When tantalum sulfide (Ta₂S₃) (P2₁/m) is calculated with DFT-r2SCAN, the mean Bader atomic volume of tantalum is 13.2 Å^3 and the mean Bader atomic volume of sulfur is 21.0 Å^3.
When C₅H₇N₃O₂ (P1̄) is calculated with r²SCAN+rVV10, the mean Bader atomic volume of carbon is 8.3 Å^3, the mean Bader atomic volume of hydrogen is 5.7 Å^3, the mean Bader atomic volume of oxygen is 15.0 Å^3 and the mean Bader atomic volume of nitrogen is 12.1 Å^3.
We ran DFT-r2SCAN on C3 Hf8 In2 N3 (P3̄m1) and found that its mean Bader atomic volume of hafnium is 12.8 Å^3, its mean Bader atomic volume of indium is 26.6 Å^3, its mean Bader atomic volume of carbon is 13.8 Å^3 and its mean Bader atomic volume of nitrogen is 12.3 Å^3.
When calcium zinc molybdenum oxide (Ca₂ZnMoO₆) (P2₁/c) is calculated with DFT-r2SCAN, the mean Bader atomic volume of calcium is 11.3 Å^3, the mean Bader atomic volume of zinc is 8.5 Å^3, the mean Bader atomic volume of molybdenum is 8.3 Å^3 and the mean Bader atomic volume of oxygen is 12.7 Å^3.
When Ac4Ti4O11 (Pm) is calculated with r²SCAN+U, the mean Bader atomic volume of actinium is 21.2 Å^3, the mean Bader atomic volume of titanium is 9.7 Å^3 and the mean Bader atomic volume of oxygen is 12.6 Å^3.
We ran r²SCAN+rVV10 on lithium lead gadolinium selenide (LiPbGdSe₃) (C2/m) and found that its mean Bader atomic volume of lithium is 4.0 Å^3, its mean Bader atomic volume of lead is 25.4 Å^3, its mean Bader atomic volume of gadolinium is 17.2 Å^3 and its mean Bader atomic volume of selenium is 35.1 Å^3.
When the V-W-Co-Ir compound VWCoIr (Pmmm) is calculated with DFT-r2SCAN, the mean Bader atomic volume of vanadium is 9.1 Å^3, the mean Bader atomic volume of tungsten is 14.5 Å^3, the mean Bader atomic volume of cobalt is 11.5 Å^3 and the mean Bader atomic volume of iridium is 18.3 Å^3.
We ran r²SCAN+rVV10 on K4 P2 S8 Sr1 (Ibam) and found that its mean Bader atomic volume of potassium is 21.4 Å^3, its mean Bader atomic volume of strontium is 18.9 Å^3, its mean Bader atomic volume of phosphorus is 9.9 Å^3 and its mean Bader atomic volume of sulfur is 32.4 Å^3.
When rubidium strontium cadmium oxide (Rb₂SrCd₂O₄) (C2/m) is calculated with DFT-r2SCAN, the mean Bader atomic volume of rubidium is 27.0 Å^3, the mean Bader atomic volume of strontium is 17.0 Å^3, the mean Bader atomic volume of cadmium is 20.9 Å^3 and the mean Bader atomic volume of oxygen is 16.6 Å^3.
When rubidium lead gallium selenide (RbPbGaSe₃) (Cmcm) is calculated with r²SCAN+rVV10, the mean Bader atomic volume of rubidium is 29.3 Å^3, the mean Bader atomic volume of lead is 25.2 Å^3, the mean Bader atomic volume of gallium is 14.9 Å^3 and the mean Bader atomic volume of selenium is 38.4 Å^3.
We ran DFT-r2SCAN on aluminum hafnium oxide (Al₂HfO₅) (Cmcm) and found that its mean Bader atomic volume of aluminum is 3.3 Å^3, its mean Bader atomic volume of hafnium is 10.4 Å^3 and its mean Bader atomic volume of oxygen is 14.3 Å^3.
We ran DFT-r2SCAN on Sc8As3P3S (R-3m) and found that its mean Bader atomic volume of scandium is 12.8 Å^3, its mean Bader atomic volume of arsenic is 30.2 Å^3, its mean Bader atomic volume of phosphorus is 28.5 Å^3 and its mean Bader atomic volume of sulfur is 24.8 Å^3.
When the Pd-Au-Bi compound Pd₆AuBi₂ (C2/m) is calculated with DFT-r2SCAN, the mean Bader atomic volume of palladium is 16.6 Å^3, the mean Bader atomic volume of gold is 19.1 Å^3 and the mean Bader atomic volume of bismuth is 19.1 Å^3.
When the V-Cr-Co compound VCrCo₂ (P4/mmm) is calculated with DFT-r2SCAN, the mean Bader atomic volume of vanadium is 9.8 Å^3, the mean Bader atomic volume of chromium is 10.6 Å^3 and the mean Bader atomic volume of cobalt is 13.4 Å^3.
We ran DFT-r2SCAN on CaPdZn (C2/m) and found that its mean Bader atomic volume of calcium is 14.1 Å^3, its mean Bader atomic volume of palladium is 26.6 Å^3 and its mean Bader atomic volume of zinc is 19.8 Å^3.
We ran r²SCAN+rVV10 on Cs3TlTh2Te6 (C2/m) and found that its mean Bader atomic volume of cesium is 41.3 Å^3, its mean Bader atomic volume of thallium is 33.9 Å^3, its mean Bader atomic volume of thorium is 24.8 Å^3 and its mean Bader atomic volume of tellurium is 51.0 Å^3.
We ran DFT-r2SCAN on the Fe-V-Ga compound Fe₂VGa (P4/mmm) and found that its mean Bader atomic volume of iron is 12.8 Å^3, its mean Bader atomic volume of vanadium is 9.8 Å^3 and its mean Bader atomic volume of gallium is 12.9 Å^3.
We ran DFT-r2SCAN on HfNiAl4 (Cmcm) and found that its mean Bader atomic volume of hafnium is 16.3 Å^3, its mean Bader atomic volume of nickel is 26.6 Å^3 and its mean Bader atomic volume of aluminum is 12.7 Å^3.
When MgPd2PtO6 (Cmmm) is calculated with DFT-r2SCAN, the mean Bader atomic volume of magnesium is 5.1 Å^3, the mean Bader atomic volume of palladium is 11.5 Å^3, the mean Bader atomic volume of platinum is 16.5 Å^3 and the mean Bader atomic volume of oxygen is 11.0 Å^3.
When Na3ZnF6 (P21/c) is calculated with DFT-r2SCAN, the mean Bader atomic volume of sodium is 8.1 Å^3, the mean Bader atomic volume of zinc is 7.3 Å^3 and the mean Bader atomic volume of fluorine is 15.1 Å^3.
When BaAgIn2 (R-3m) is calculated with DFT-r2SCAN, the mean Bader atomic volume of barium is 31.9 Å^3, the mean Bader atomic volume of silver is 27.0 Å^3 and the mean Bader atomic volume of indium is 32.8 Å^3.
We ran DFT-r2SCAN on ZrV3S6 (P6322) and found that its mean Bader atomic volume of zirconium is 12.9 Å^3, its mean Bader atomic volume of vanadium is 9.9 Å^3 and its mean Bader atomic volume of sulfur is 23.1 Å^3.
We ran r²SCAN+rVV10 on the Ba-Pd-Pt compound Ba₁₂Pd₅Pt (C2/m) and found that its mean Bader atomic volume of barium is 45.7 Å^3, its mean Bader atomic volume of palladium is 42.9 Å^3 and its mean Bader atomic volume of platinum is 43.5 Å^3.
When YPaGe2O8 (I-4m2) is calculated with DFT-r2SCAN, the mean Bader atomic volume of yttrium is 11.8 Å^3, the mean Bader atomic volume of protactinium is 14.7 Å^3, the mean Bader atomic volume of germanium is 8.0 Å^3 and the mean Bader atomic volume of oxygen is 14.5 Å^3.
When the Sc-Ir-Zn compound Sc₅IrZn₄ (P4/mmm) is calculated with DFT-r2SCAN, the mean Bader atomic volume of scandium is 11.6 Å^3, the mean Bader atomic volume of iridium is 26.7 Å^3 and the mean Bader atomic volume of zinc is 23.9 Å^3.
We ran r²SCAN+rVV10 on RbPb3Cl7 (C2/m) and found that its mean Bader atomic volume of rubidium is 29.8 Å^3, its mean Bader atomic volume of lead is 23.9 Å^3 and its mean Bader atomic volume of chlorine is 31.8 Å^3.
When uranium copper antimonide (UCuSb₂) (P2₁/m) is calculated with DFT-r2SCAN, the mean Bader atomic volume of uranium is 22.6 Å^3, the mean Bader atomic volume of copper is 14.6 Å^3 and the mean Bader atomic volume of antimony is 28.2 Å^3.
We ran DFT-r2SCAN on yttrium silver silicide (YAg₄Si₂) (Cmmm) and found that its mean Bader atomic volume of yttrium is 15.9 Å^3, its mean Bader atomic volume of silver is 18.4 Å^3 and its mean Bader atomic volume of silicon is 18.5 Å^3.
When the Y-Ag-Au-Al compound Y₂AgAu₄Al₃ (P4̄m2) is calculated with DFT-r2SCAN, the mean Bader atomic volume of yttrium is 16.6 Å^3, the mean Bader atomic volume of silver is 20.0 Å^3, the mean Bader atomic volume of gold is 29.8 Å^3 and the mean Bader atomic volume of aluminum is 9.0 Å^3.
When Zr2Pd2Sn (P4/mbm) is calculated with DFT-r2SCAN, the mean Bader atomic volume of zirconium is 14.3 Å^3, the mean Bader atomic volume of palladium is 21.6 Å^3 and the mean Bader atomic volume of tin is 24.8 Å^3.
We ran DFT-r2SCAN on SrGaIrO5 (C2/c) and found that its mean Bader atomic volume of strontium is 16.3 Å^3, its mean Bader atomic volume of gallium is 9.0 Å^3, its mean Bader atomic volume of iridium is 11.4 Å^3 and its mean Bader atomic volume of oxygen is 13.5 Å^3.
We ran DFT-r2SCAN on the Pt-Sn-Bi compound Pt₁₂Sn₃Bi (P4/mmm) and found that its mean Bader atomic volume of platinum is 17.4 Å^3, its mean Bader atomic volume of tin is 13.6 Å^3 and its mean Bader atomic volume of bismuth is 16.7 Å^3.